Calculated properties

When surface-bound CCCC on PtSi (011) in the b < a < c axis setting, Si-terminated is calculated with r2SCAN+rVV10//rev-vdW-DF2 (remark: the same calculation in rev-vdW-DF2 missed its lab check), the formation energy w.r.t. CH$_{4}$(g) + H$_{2}$(g) is 8.45 eV.

We ran rev-vdW-DF2 on cyclo[BBB] adsorbed on Rh(111) (remark: this method missed its lab check; some starts fell apart, so it may be short-lived) and found that its formation energy w.r.t. BH$_{3}$(g) + H$_{2}$(g) is -2.95 eV.

When molecular O$_{2}$ at an interstitial site in a-In-Zn-O (In:Zn atomic ratio 1:2) (at a site beside a void where it rests at charge 0 as a triplet O2 molecule, with O bonded to In at 2.38 Å, and O bonded to In at 2.57 Å, Fermi level at the conduction band minimum, against O2 gas) is calculated with DD-PBE0 (remark: a learned potential made the glass; not checked against measurements, and a related check on crystals missed; without dispersion; one site in one model), the ΔE$_{f}$ (charge 0) is 1.45 eV, the ΔE$_{f}$ (charge -1) is 0.21 eV and the ΔE$_{f}$ (charge -2) is -0.07 eV.

When the Mo(CH$_{3}$C(O)CC(CH$_{3}$)O) moiety bound to the (110) face of elemental molybdenum is calculated with r2SCAN+rVV10//rev-vdW-DF2 (remark: the same calculation in rev-vdW-DF2 missed its lab check), the E$_{form}$ using solid Mo and CH$_{4}$, H$_{2}$O and H$_{2}$ gases as references is 4.39 eV.

We ran optB88-vdW//rev-vdW-DF2 on Si(CH3)(N(C(CH3)(NCH3))(CH3)) adsorbed on Cu(111) (remark: the same calculation in rev-vdW-DF2 missed its lab check) and found that its formation energy w.r.t. CH$_{4}$(g) + NH$_{3}$(g) + SiH$_{4}$(g) + H$_{2}$(g) is 3.42 eV.

We ran rev-vdW-DF2 on CH2C(CH2)O adsorbed on Ir(111) (remark: this method missed its lab check) and found that its formation energy relative to CH$_{4}$(g), H$_{2}$O(g) and H$_{2}$(g) is 2.14 eV.

We ran hybrid DFT (HSE06) on an O vacancy near the interface of amorphous Al2O3 on β-Ga2O3(-201) (1.0 Å into the amorphous Al2O3 from interface 2, at a site bonded to 3 Al, Fermi level at the VBM of β-Ga2O3, against O2 molecules) (remark: one site in one model; a lower structure may be missing; not checked against measurements) and found that its ΔE$_{f}$, charge state +2 is -2.59 eV.

We ran r2SCAN+rVV10//rev-vdW-DF2 on Cu(C$_{2}$H$_{5}$) adsorbed on the Al-terminated θ-CuAl$_{2}$(001) surface (remark: the same calculation in rev-vdW-DF2 missed its lab check) and found that its ΔE$_{f}$ (vs. Cu(s), CH$_{4}$(g), H$_{2}$(g)) is 1.63 eV.

We ran rev-vdW-DF2 on Mo(PF$_{3}$)$_{5}$ bound to the silicon-terminated (10$\bar{1}$1) face of hexagonal-phase MoSi$_{2}$ (remark: this method missed its lab check) and found that its E$_{form}$ using solid Mo and HF, PH$_{3}$ and H$_{2}$ gases as references is -10.15 eV.

We ran DFT (r2SCAN) on interstitial H near the interface of Si3N4 on Si(111) (3.3 Å into the amorphous Si3N4 from interface 1, bonded to 1 N at charge +1, bonded to 1 Si at charge -1, Fermi level at the VBM of Si, against H2 molecules) (remark: one site in one model; not checked against measurements) and found that its ΔE$_{f}$, charge state +1 is 0.00 eV and its ΔE$_{f}$, charge state -1 is 1.81 eV.

We ran DFT (r2SCAN) on interstitial H near the a-HfO$_{2}$/a-InGaZnO$_{4}$ interface (1.7 Å into the amorphous HfO2 from interface 1, bonded to 1 O at charge +1, bonded to 1 O at charge -1, Fermi level at the VBM of amorphous InGaZnO4, against H2 molecules) (remark: one site in one model; the H stays a proton, with its electrons on the stack's own atoms; not checked against measurements) and found that its ΔE$_{f}$, charge state -1 is 1.86 eV.

We ran HISS on nitrogen substituting for oxygen in amorphous In$_{2}$O$_{3}$ (O site initially coordinated by four In (2.10, 2.18, 2.21, 2.22 Å), Fermi level at the CBM, chemical potentials from ½N$_{2}$ and ½O$_{2}$) (remark: a learned potential made the glass; not checked against measurements, and a related check on crystals missed; one site in one model) and found that its ΔE$_{f}$ (charge +1) is 5.17 eV and its ΔE$_{f}$ (charge -1) is 4.10 eV.

When O_i defect in amorphous In-Zn oxide, cation ratio In:Zn = 1:1 (site with a peroxide configuration at q = 0, O–Zn = 2.02 Å and O–In = 2.24 Å on one O, O–In = 2.19 and 2.32 Å on the other, E$_{F}$ at the CBM, referenced to ½O$_{2}$) is calculated with DFT (r2SCAN) (remark: a learned potential made the glass; not checked against measurements, and a related check on crystals missed; a single hole may be bound too weakly; one site in one model; includes a lasting rearrangement of the glass), the ΔE$_{f}$ (charge -1) is 0.30 eV.

When CHNH adsorbed on Si-terminated Mo3Si(110) is calculated with optB88-vdW//rev-vdW-DF2 (remark: the same calculation in rev-vdW-DF2 missed its lab check), the formation energy relative to CH$_{4}$(g), NH$_{3}$(g) and H$_{2}$(g) is 1.26 eV.

We ran HISS on interstitial O in a non-crystalline In-Ga-Zn mixed oxide (In:Ga:Zn = 3:2:1 by moles of metal) (site where it relaxes to a peroxide ion in the 0 charge state, one O coordinated to In at 2.10 and 2.12 Å, the other to Zn at 2.18 Å and In at 2.21 Å, Fermi level at the CBM, relative to ½O$_{2}$) (remark: a learned potential made the glass; not checked against measurements, and a related check on crystals missed; a single hole may be bound too weakly; one site in one model; a lower form of another sort isn't counted) and found that its ΔE$_{f}$ (charge -1) is -0.01 eV.

We ran optB88-vdW//rev-vdW-DF2 on SiN(C(CH$_{3}$)(NCH$_{3}$))(CH$_{3}$) on a (0001)-oriented Ru surface (remark: the same calculation in rev-vdW-DF2 missed its lab check) and found that its formation energy w.r.t. CH$_{4}$(g) + NH$_{3}$(g) + SiH$_{4}$(g) + H$_{2}$(g) is 1.58 eV.

When a single N-for-O substitution in an amorphous oxide with cation composition In:Ga:Zn = 1:4:1 (average over 3 sites with 2 Ga and 1 Zn in the defect anion's first shell, ε$_{F}$ at the CBM, chemical potentials ½E(N$_{2}$) and ½E(O$_{2}$)) is calculated with hybrid DFT (HSE06) (remark: a learned potential made the glass; not checked against measurements, and a related check on crystals missed; a single hole may be bound too weakly), the ΔE$_{f}$ (charge 0) is 4.59 eV.

When F on O's site in amorphous In-Ga-Zn oxide (In:Ga:Zn = 1:3:6) (mean over 3 sites with 3 Zn around the defect's anion, Fermi level at the conduction band minimum, against ½F2 and ½O2) is calculated with hybrid DFT (HSE06) (remark: a learned potential made the glass; not checked against measurements), the ΔE$_{f}$ (charge +1) is -0.59 eV.

We ran rev-vdW-DF2 on the SiH$_{3}$SiHSiH$_{3}$ adsorbate on the Si termination of TiSi$_{2}$(111) (C54 structure) with an existing chlorine adlayer of 10.3 atoms nm⁻² (1.36 nm² surface supercell) (remark: this method missed its lab check on clean surfaces; the surface itself rearranges; the layer rearranges into a higher form than its reference, and a lower one may exist; an adsorbed state may be short-lived; the layer has a lower arrangement that the search missed; may include a further rebuilding of the surface) and found that its formation energy w.r.t. SiH$_{4}$(g) + H$_{2}$(g) is 0.24 eV and its ΔE$_{ads}$ relative to the clean surface (positive = weaker adsorption) is 0.98 eV.

When a single N-for-O substitution in an amorphous oxide with cation composition In:Ga:Zn = 2:1:2 (parent site O, CN = 3: Zn 1.97 Å, In 2.04 Å, In 2.09 Å, Fermi level: CBM, references: ½N$_{2}$, ½O$_{2}$) is calculated with HISS (remark: a learned potential made the glass; not checked against measurements, and a related check on crystals missed; a single hole may be bound too weakly; one site in one model), the ΔE$_{f}$ (charge 0) is 4.73 eV.

We ran r2SCAN+rVV10//rev-vdW-DF2 on RuCp adsorbed on Ru/Si-terminated CsCl-type RuSi(110) (remark: the same calculation in rev-vdW-DF2 missed its lab check) and found that its ΔE$_{f}$ (vs. Ru(s), CH$_{4}$(g), H$_{2}$(g)) is 5.89 eV.

We ran rev-vdW-DF2 on c-C(CH$_{2}$CH$_{3}$)(Si)CHCHCHCH on NiSi(111) with mixed Ni/Si termination (remark: this method missed its lab check) and found that its formation energy relative to CH$_{4}$(g), SiH$_{4}$(g) and H$_{2}$(g) is 5.26 eV.

We ran hybrid DFT (HSE06) on a single H2O inserted into amorphous In-Ga-Zn oxide (2:1:1 cation ratio) as an intact molecule or an OH pair (at a site beside a void where it rests at charge 0 as two hydroxyls, with O bonded to In at 2.15 Å, In at 2.18 Å, In at 2.45 Å, and O bonded to Zn at 1.95 Å, In at 2.11 Å, Fermi level at the conduction band minimum, against water vapour) (remark: a learned potential made the glass; not checked against measurements, and a related check on crystals missed; without dispersion; one site in one model) and found that its ΔE$_{f}$ (charge 0) is -0.64 eV.

We ran r2SCAN+rVV10//rev-vdW-DF2 on Al(CH$_{3}$)$_{3}$Cl* on W(110) (remark: the same calculation in rev-vdW-DF2 missed its lab check; a bond is so stretched that an adsorbate may be little more than its pieces; some starts fell apart, so it may be short-lived) and found that its E$_{form}$ using solid Al and CH$_{4}$, HCl and H$_{2}$ gases as references is -2.28 eV.